At the PBEsol level, H grain-boundary diffusion in the (11-21)[1-100] symmetric tilt GB of HCP Ti (remark: the same calculation in r2SCAN missed its lab check) shows an energy of the segregated solute minus that at its most stable site in bulk Ti of 0.22 eV. According to HSE06, interstitial K in α-quartz SiO2 (P3221) (charge 0, spin 1/2, about C1 symmetry, nucleus: K with 7 O at 2.40 to 2.76 Å, part of the defect, 2.93 Å from the atom with the most spin) (remark: this charge is never the stable one) has a ³⁹K quadrupole coupling χ = eQV_zz/h of -5.16 MHz, a quadrupolar asymmetry parameter ηQ of 0.17 and a Voronoi atomic spin population ρ of 0.002 electrons. At the r2SCAN ΔSCF on r2SCAN+rVV10 geometries level, a C atom (bonded to 3 H and C, and to Ru of the surface) of intact adsorbed Mo(NtBu)2(NMe2)2 on clean Ru(0001) (areal coverage of 0.63 per square nanometer) (remark: not checked against measurements; partly dissociated, with a bond stretched by over 18%) shows a core-level C 1s binding-energy shift (relative to C bonded to 3 H and C in gaseous Mo(NtBu)2(NMe2)2, after adding the adsorbate-free surface's work function) of -0.51 eV, an initial-state part of the C 1s shift (relative to C bonded to 3 H and C in gaseous Mo(NtBu)2(NMe2)2, after adding the adsorbate-free surface's work function) of 1.98 eV and a final-state (screening) part of the C 1s shift (relative to C bonded to 3 H and C in gaseous Mo(NtBu)2(NMe2)2, after adding the adsorbate-free surface's work function) of -2.49 eV. At the ωB97X-D3(BJ) level, an intermediate of the gas-phase ligand exchange Zr(C2H5)Cl3 + Zn(C2H5)2 → Zr(C2H5)2Cl2 + Zn(C2H5)Cl (singlet, with both the old and the new bonds, off the path) shows a r(Zn–Cl) for the bond made in the reaction of 2.42 angstrom and a Mayer bond order of the new Zn–Cl bond made by the reaction of 0.42. According to HSE06 (partly with r2SCAN force constants) + T-matrix and Boltzmann transport, a Cl atom occupying a C lattice site in 4H-silicon carbide (P63mc) (4H phase, 1×10²⁰ cm⁻³ defects on C h sites, charge state -1, at 300 K, within the RTA, without free-carrier scattering) (remark: the same calculation in r2SCAN missed its lab check on dopants that give free carriers; the defect's scattering is probably a little low; from a small supercell, whose images affect the defect strongly) has a frequency below which phonons contribute 50% of κL of 2.6 THz and a phonon mean free path at 50% cumulative thermal conductivity of 1900 nm. At the rev-vdW-DF2 level, AlCl3 on Al-terminated Al3Ti(110) with 8.6 preadsorbed CH3 per nm² (A = 1.4 nm²) (remark: the surface itself rearranges; the layer rearranges into a lower form than its reference; an adsorbed state may be short-lived; the layer has a lower arrangement that the search missed; the layer is metastable) shows a work function change upon adsorption, ΔΦ of 1.01 eV and a largest harmonic frequency of the adsorbed species of 536 cm-1. At the r2SCAN+rVV10 level, the reaction Cl(g) → Cl(surface) on Cl-adsorbed ZrN(100) (θ = 9.5 Cl/nm², initially adsorbate-free surface) (cell area 0.84 nm²) (remark: not checked against measurements) shows a mean reaction energy between zero coverage and this coverage of -4.26 eV. According to rev-vdW-DF2 on r2SCAN+rVV10 geometries, the reaction La-O + HCl → La-Cl + H-O of one molecule with one La-O bond in vitreous La2Si2O7 (lowest of all such bonds tested) (remark: the same calculation in r2SCAN+rVV10 missed its lab check on reaction energies; a learned potential made the glass; the search is unsure in glasses with a metal; the attacked bond doesn't fully break) has a ΔEr with respect to the isolated gas molecule and the empty glass host (exothermic if < 0) of -1.70 eV. According to binary-encounter-Bethe (BEB) theory on G0W0 levels//ωB97X-D3(BJ), gaseous CF3SH (name: trifluoromethanethiol) (remark: not checked against measurements) has a total electron ionization cross section at 12 eV of 0.122 Å², a total electron ionization cross section at 15 eV of 0.561 Å², a total electron ionization cross section at 20 eV of 1.85 Å², a total electron ionization cross section at 30 eV of 4.48 Å², a total electron ionization cross section at 50 eV of 7.18 Å² and a total electron ionization cross section at 70 eV of 8.17 Å². According to r2SCAN, an O vacancy with added H and F near the interface of amorphous HfO2 on amorphous SiO2 (1.2 Å into the amorphous HfO2 from interface 1) (remark: one site in one model; the same calculation in HSE06 missed its lab check) has a (+2/0) charge transition level above the a-HfO2 VBM of 2.45 eV. According to r2SCAN, an O atom (bonded to 3 Ga; 2.50 Å from the defect) at interstitial H (charge -1; as H on metal; nearest metals Ga at 1.6 Å, Ga at 2.3 Å, Ga at 2.4 Å, Ga at 2.8 Å and Ga at 3.0 Å) in amorphous oxide of In and Ga in the atomic ratio 1:5 (remark: not checked against measurements; a learned potential made the glass; usually not the lowest form at this charge; without the cell's charged background, about 0.2 eV higher per unit of positive charge; with the core hole its sign may differ) has an O 1s BE shift (initial state only) vs. mean O BE of the defect-free film of -0.75 eV and an initial-state O 1s core-level binding energy shift relative to the same atom in the defect-free structure of -0.02 eV. According to PBEsol ΔSCF on r2SCAN geometries, the La–La complex (La_Al–La_Al) in corundum (aluminum oxide) (charge 0, atom: O with 2 Al at 1.79 to 1.92 Å and 2 La at 2.14 to 2.39 Å, 2.1 Å from the defect) (remark: such values missed their lab check) has an O 1s core-level shift relative to the perfect crystal of -1.10 eV. At the binary-encounter-Bethe (BEB) theory on G0W0 levels//ωB97X-D3(BJ) level, gaseous CFI (name: fluoroiodomethylene) (remark: not checked against measurements) shows an electron energy at which the ionization cross section peaks of 69 eV. At the r2SCAN+rVV10 level, CF2 adsorbed on Si(111) with monolayer OH termination of the top Si atoms (coverage 0.87 × 10¹⁴ cm⁻², molecular state) (remark: an idealized termination; at best metastable, as a reacted form is lower in r2SCAN+rVV10) shows a total Bader charge summed over the adsorbate atoms, net of nuclear charge of 0.00 e and a vacuum level shift upon adsorption of -0.02 eV. At the DLPNO-CCSD(T)/CBS//B3LYP-D4 plus ωB97M-V/SMD solvation level, the aqueous oxidation of the Si-H bond of SiH3-H by H2O2 with F⁻ (3 further explicit waters, etchant at 1 mol/L, its parts already together, an alternative to the lowest path found, multistep oxidation) (remark: this method missed its lab check) shows a maximum Gibbs energy rise from the reactants or any minimum to a later transition state at 25 °C of 121.3 kJ/mol. At the DD-PBE0 on HSE06 geometries level, substitutional Zr in diamond (carbon) (charge -1, spin 1/2, about D2d symmetry, nucleus: C with 3 C at 1.48 to 1.49 Å and 1 Zr at 1.93 Å, 1.93 Å from the atom with the most spin, mean of 4 alike) shows a ¹³C isotropic hyperfine parameter a_iso of -8.80 MHz, a dipolar part of the ¹³C hyperfine interaction, (A∥ − A_iso)/2 of -0.53 MHz and a Voronoi atomic spin population ρ of 0.026 electrons. At the RPBE + harmonic transition-state theory on rescaled r2SCAN geometries and vibrations level, interstitial Br (Br_i) diffusion in tantalum nitride (TaN) (P-6m2) (Br on the N site with that atom kicked out in the ground state, along the fastest diffusion direction, [001], at 1 bar Br2, assuming a dilute solution and no compound formation) (remark: not checked against measurements; the small cell strains the interstitial, raising its energy; the small cell strains the saddle, raising its energy; a lower path may have been missed; reaching this path from the most stable site may cost more) shows a base-10 logarithm of the permeability in atoms per meter per second at 100 °C of -205.0, a base-10 logarithm of the permeability in atoms per meter per second at 400 °C of -106.2 and a base-10 logarithm of the permeability in atoms per meter per second at 800 °C of -60.3. According to PBEsol on HSE06 geometries, the Hf–vacancy complex (Hf_La–V_O) in hexagonal lanthana (P-3m1) (charge 0, spin 1/2, on the O site with 4 La at a mean 2.39 Å, about Cs symmetry, nucleus: La with 7 O at 2.36 to 2.70 Å, 3.76 Å from the atom with the most spin) (remark: this charge is never the stable one) has a Voronoi atomic spin population ρ of 0.020 electrons. According to PBEsol at r2SCAN's lattice, a vacancy of Zn next to interstitial H in zinc-blende ZnSe (F-43m) (charge -1, C3v symmetry, local vibrational mode: the highest of 2, mainly a stretch of Se-H) has a harmonic wavenumber for a supercell of 64 lattice sites with single-k-point sampling of 2099 cm-1. At the PBEsol + Kubo-Greenwood level, randomly placed S atoms on Al sites in Al (Fm-3m) (5.8 per 100 lattice sites, atoms at rest, averaged over directions) (remark: many defects may have changed form on relaxing) shows an electrical resistivity in the T → 0 limit of 22.2 micro-ohm cm and a residual resistivity per unit defect concentration of 3.8 μΩ cm per % of sites. According to harmonic transition-state theory on r2SCAN+rVV10//rev-vdW-DF2, the O-transfer step from adsorbed CH3NC(CH3)(O)O to the Cu(111) surface, CH3NC(CH3)(O)O* → CH3NC(CH3)O* + O* (remark: the same calculation in rev-vdW-DF2 missed its lab check on barriers) has a log10 of the forward rate coefficient in s⁻¹ at 200 °C of 10.9, a log10 of the forward rate coefficient in s⁻¹ at 300 °C of 11.2, a log10 of the forward rate coefficient in s⁻¹ at 400 °C of 11.5 and a log10 of the reverse reaction rate per site in s⁻¹ at unit coverages and 300 °C of 0.1. At the HISS level, a Ge vacancy near the SiO2/strained Si0.5Ge0.5(001) interface (in-plane lattice parameter of Si) (2.1 angstroms inside the Si0.5Ge0.5 from interface 1, at a site with 2 Ge and 2 Si bonds) (remark: one site in one model; shallow levels aren't counted; the defect moves or rebonds away from this site; includes a wider rearrangement of the stack; the carrier is trapped on other atoms nearby; its rebonding leaves an atom further out short of a bond) shows a most stable defect charge state with the Fermi energy at the valence-band maximum of Si0.5Ge0.5 of 0.00 e and an equilibrium charge state with EF at the conduction band edge of Si0.5Ge0.5 of -2 e. According to DD-r2SCAN, a Zn atom occupying a Ti lattice site in rutile (titanium dioxide) (total magnetic moment 1 μB for q = -1 and 0 μB for q = -2) (remark: one charge is never the lowest (negative U); depends on the cell's size; the host also self-traps holes; such values missed their lab check) has a vertical absorption energy for exciting a valence band electron to the defect at charge -1 of 1.85 eV. At the r2SCAN-D4/SMD//B3LYP-D4 level, the aqueous cleavage of the Si-O bond of Si(OH)2-O in the ring Si(OH)2O(SiH2O)4 (a cluster model of SiO2) by HF with HCl (associative mechanism, 3 additional explicit waters, preformed etchant complex at 1 mol/L) (remark: this method missed its lab check) shows a ΔGRC relative to isolated reactants (T = 25 °C) of 13.3 kJ/mol, a Gibbs free energy difference ΔG at 25 °C of transition state 1 (Si-F formation accompanied by H transfer) with respect to the sum of the isolated reactants of 54.7 kJ/mol, a Gibbs free energy at 25 °C of adduct intermediate Int1 referenced to the infinitely separated reactants of 39.6 kJ/mol, a G(INT2, adduct) − G(separated reactants) at 25 °C of 36.7 kJ/mol, a ΔG(TS3, Si–O cleavage) vs. separated reactants at 25 °C of 41.8 kJ/mol and a G(product complex) − G(separated reactants) at 25 °C of 0.4 kJ/mol. At the HSE06 ΔSCF on r2SCAN+rVV10 geometries level, a Mo atom (in F4Mo; bonded to 4 F, and to 2 O of the surface) of the adsorbed product of the step O-H* + O-MoF5* → (O)2MoF4* + HF (earlier: MoF6 binds at O-H and loses F as HF) on amorphous InGaZnO4 with 6.9 OH groups/nm² (areal coverage of 0.86 per square nanometer) (remark: not checked against measurements; one small patch, and a learned potential made the glass; the surface is metastable, as it has a lower form; the product may have lower forms; less sure, as electrons probably drifted into a level that the hole pulls down; less sure for a transition metal in a compound) shows a XPS chemical shift of Mo 3d5/2 vs. Mo bonded to 6 F in MoF6(g) of -5.21 eV. At the ωB97M-V/C-PCM//B3LYP-D4 level, the aqueous cleavage of the B-O bond of [BF3-OH]⁻ by HF with H3O⁺ (explicit solvation by 3 extra waters, 1 molar etchant in preassociated form, direct channel, not via an adduct) (remark: this method missed its lab check) shows a ΔGRC relative to isolated reactants (T = 25 °C) of -21.7 kJ/mol. According to LAK on r2SCAN geometries, an In atom (bonded to 6 O; 3.78 Å from the defect) at an O vacancy holding one H (charge -1; as H on metal; the missing O was bonded to 1 In and 2 Ga; nearest metals Ga at 1.7 Å, Ga at 1.9 Å, In at 1.9 Å, In at 3.2 Å and In at 3.3 Å) in amorphous oxide of In and Ga in the atomic ratio 2:1 (remark: such values missed their lab check, which had only other elements; a learned potential made the glass; it may ionize in a larger cell; metals trap two of the electrons, and in HSE06 such forms are almost never as stable as charge +1) has a ¹¹⁵In quadrupolar coupling constant C_Q of -221 MHz. According to r2SCAN ΔSCF on HSE06 geometries, a Si atom (bonded to 1 H at 1.47 Å and 3 O at 1.63 to 1.65 Å; 1.6 Å from the defect's centre; 2.6 Å into the amorphous SiO2 from the interface) at an O dangling bond (backed by one Si) (charge 0; spin moment 1 μB; 4.2 Å into the amorphous SiO2 from the interface) in a stack of SiO2-on-silicon system with (111) substrate orientation (remark: atoms' shifts narrowly missed their lab check; one small model of the interface; the mean of any spin-split line; atoms move off their sites; the defect has rebonded away from its first site; the frozen core made Si's shifts 12% too large in test molecules; includes this model's interface dipole) has a Si 2p XPS chemical shift from the mean binding energy inside the defect-free silicon of 3.58 eV. At the r2SCAN level, a Zn atom (with a share of the trapped electrons; neighbours O at 1.93, 2.07 and 2.08 Å; nearest metal Zn at 2.59 Å; 1.62 Å from the defect) at an O vacancy (charge 0; the missing O was bonded to 4 Zn; nearest metals Zn at 1.6 Å, Zn at 1.7 Å, Zn at 1.8 Å, Zn at 1.8 Å and Ga at 3.5 Å) in amorphous oxide with a metal composition of In:Ga:Zn = 1:1:4 (remark: a learned potential made the glass) shows a gain ΔNs in sphere-integrated s-state occupation, referenced to the same atom in the defect-free system of 0.04. According to r2SCAN+rVV10, a lone Ti adatom on 3% biaxially compressed Au(111) has an adatom–Au bond length (shortest) at the lowest-barrier diffusion transition state of 2.56 angstrom, a zTS − z_top(clean) for the lowest-barrier hop of 1.97 angstrom, a Bader charge at the saddle point of the lowest-barrier hop of 1.21 e and an unsigned Hirshfeld spin moment of the adatom in the transition state for the easiest hop of 1.87 Bohr magnetons. According to rev-vdW-DF2, the reaction Ni(Me-amd)2(g) + Al(CH3)3(g) → NiAl(s) + CH3NC(CH3)NCH2(g) + CH3CHNCH3(g) + 3/2 C2H4(g) + HCN(g) + 5/2 H2(g) (Me-amd: N,N'-dimethylacetamidinate) (remark: this method missed its lab check, putting depositions too far uphill) has a reaction energy (electronic) of 2.58 eV, a free energy change of the reaction at 200 °C, 1 bar of each gas of -1.10 eV, a free energy change of the reaction at 300 °C, 1 bar of each gas of -1.74 eV and a free energy change of the reaction at 400 °C, 1 bar of each gas of -2.37 eV. According to rev-vdW-DF2, WCl5 adsorbate on the Ti-terminated face of bare TiN(111) (coverage 1.08 × 10¹⁴ cm⁻², molecular state) (remark: the same calculation in r2SCAN+rVV10 missed its lab check; at best metastable, as a reacted form is lower in r2SCAN+rVV10) has an adsorption energy (negative if bound) of -8.11 eV.